With RPBE, we obtain for a sheet of CdF2 (+3.2% uniaxial strain along a shortest lattice vector) a ΔE vs. the undeformed cell of 4.412 meV atom⁻¹ and a uniaxial stress as force per unit width (positive for tension) of 1.145 N/m.
With LCBOP (force field), we obtain for C (space group Fd-3m) (+3.6% biaxial strain in the (001) plane) a ΔE vs. the undeformed cell of 47.48 meV atom⁻¹ and a mean in-plane normal stress in the tension-positive convention of 34.11 GPa.
With GFN1-xTB (tight binding), we obtain for Sn3Si7 (space group No. 119) (+1.5% uniaxial strain along [001], other dimensions held) a ΔE vs. the undeformed cell of 1.842 meV atom⁻¹ and an axial stress under uniaxial loading (tensile positive) of 1.495 GPa.
With EAM (force field), we obtain for WMo (space group Imma) (-2.4% uniaxial strain along [010]) a ΔE vs. the undeformed cell of 10.30 meV atom⁻¹ and an axial stress under uniaxial loading (tensile positive) of -8.588 GPa.
With DFT-r2SCAN, we obtain for TiV4Si3 (space group I4/mcm) (-1.2% biaxial strain in the (001) plane) a ΔE vs. the undeformed cell of 5.558 meV atom⁻¹ and a mean in-plane normal stress in the tension-positive convention of -5.347 GPa.
Calculations on CrPtO2 (space group No. 12) (+2% biaxial strain in the (010) plane) with DFT-PBEsol yield a ΔE vs. the undeformed cell of 12.68 meV atom⁻¹ and a mean in-plane normal stress in the tension-positive convention of 9.370 GPa.
With DFT (LDA), we obtain for MnCoPdNi (space group No. 25) (-3% biaxial strain in the (001) plane, other dimensions held) (remark: doubtful) a ΔE vs. the undeformed cell of 20.39 meV atom⁻¹ and a mean in-plane normal stress in the tension-positive convention of -10.23 GPa.
Calculations on TiPtS2Se2 (space group No. 164) (+3% biaxial strain in the (0001) plane) with rev-vdW-DF2 yield a ΔE vs. the undeformed cell of 15.63 meV atom⁻¹ and a mean in-plane normal stress in the tension-positive convention of 4.094 GPa.
Calculations on Y3TiO6 (space group No. 189) (+1% biaxial strain in the (0001) plane) with MACE-MPA-0 (machine-learned potential) yield a ΔE vs. the undeformed cell of 1.321 meV atom⁻¹ and a mean in-plane normal stress in the tension-positive convention of 1.194 GPa.
Calculations on CrPt2CoO4 (space group No. 2) (+2.4% biaxial strain in the (010) plane, other dimensions held) with DFT-PBEsol (remark: doubtful) yield a ΔE vs. the undeformed cell of 22.82 meV atom⁻¹.
Calculations on alpha-GeTe (space group R3m) (-0.75% biaxial strain in the (0001) plane) with revPBE yield a ΔE vs. the undeformed cell of 2.070 meV atom⁻¹ and a mean in-plane normal stress in the tension-positive convention of -0.724 GPa.
Calculations on In2BSb3 (space group No. 44) (-1.2% uniaxial strain along [001]) with PET-MAD-S 1.6 (machine-learned potential) yield a ΔE vs. the undeformed cell of 0.677 meV atom⁻¹ and an axial stress under uniaxial loading (tensile positive) of -0.668 GPa.